First-principles data

## FePSe [Immm], with the lattice vectors of TiPSe
HSE06 hybrid DFT results
largest spin moment on one atom: 3.217 μB

## C28H24N2O4S4 [P-1], at 0.5 GPa
rVV10 results
remark: doubtful: the cell isn't fully relaxed; without LO-TO splitting
top optical phonon: 3155 cm⁻¹

## SeO₂ [P4₂/mbc]
rev-vdW-DF2 results
median energy of the optical transitions: 6.202 eV

## MnVBaP₂ [I4̄m2], biaxially strained by -2.25% in the (001) plane
DFT (PBEsol) results
net moment: 0.2 μB per atom